{"compound": "tetragonal CdBe4Te5", "space_group": "I-4m2, tetragonal", "method": "HSE06+D3", "magnetic moment per atom [μ_B/atom]": 0.00}
{"compound": "triclinic ReAs4", "space_group": "P-1, triclinic", "method": "r2SCAN", "modulus of rigidity (G) [GPa]": 81, "tensile modulus [GPa]": 199}
{"compound": "hexagonal InMo3S3", "space_group": "P6_3/m, hexagonal", "method": "r2SCAN", "crystallographic density Dx [g/cm³]": 5.69, "decomposition energy (negative if stable) [meV atom⁻¹]": 27, "crystal binding energy relative to isolated atoms [eV/atom]": 4.63}
{"compound": "trigonal CoNiAs2", "space_group": "P-3m1, trigonal", "system": "(20-21) facet", "method": "r2SCAN", "surface energy γ [J/m2]": 1.01}